ZrTaSi, (001)-cut slab, ~7 Å thick, indexed on the ordered crystal's axes by mBEEF → E_vac − EF 3.13 eV
Sc5AsSe5 (C2/m), (100) slab, 11.4 Å slab by N12 → electronic density of states near the Fermi level (within about 0.2 eV) 0.556 states/eV per atom
Ba2LaNbO6 (C2/m), Cd at the Nb position, 1 out of 4 by HSE06 → theoretical energy gap between occupied and unoccupied states 0.000 eV
NbAu2 (P6/mmm), Fe substituting for Au, 1 in 18 by PBEsol (remark: doubtful) → M_tot per cell 1.061 μB